DFT results

Compound	Space group	Case	Functional	Result	measured
NaZnSnSb	No. 4	-	r2SCAN	density ρ 5.11 g/cc; E_hull (compound itself excluded from the hull) 57 meV atom⁻¹; cohesive energy 2.35 eV atom⁻¹	-
CsKMg₂H₂F₄	No. 139	-	r2SCAN+rVV10	atomic volume 13.7 Å³/atom	-
IrSiSe₃	No. 162	(0001) face	r2SCAN+rVV10	ionization potential 5.38 eV	-
PtSc₆N₄	No. 139	(114) face	r2SCAN	work function 2.67 eV	-
Mn₄Si₇	No. 116	-	HSE06	theoretical E_gap 0.97 eV	band gap = 0.6 eV (from intrinsic conduction above 500 C, compositions MnSi1.73 to MnSi1.75)
CoNi3P8	R-3	-	linear response in PBEsol	EPC constant λ 0.44	-
TiPdPb	F-43m	-	HSE06	theoretical E_gap 0.59 eV	-
AlCr6Rh3O24	R3	-	r2SCAN+U	formation energy -1.61 eV atom⁻¹	-
post-aragonite BaCO₃	-	-	HSE06	magnetic moment 0.00 μB/atom	-
Cu₃GeTa₂NbO₁₁	No. 20	-	r2SCAN+U	magnetic moment 0.00 μB/atom	-
BeAl₂S₄	No. 82	-	HSE06	theoretical smallest direct gap 3.96 eV	-
Ta₂NbB₂	No. 127	(111) face	r2SCAN	work function 4.51 eV	-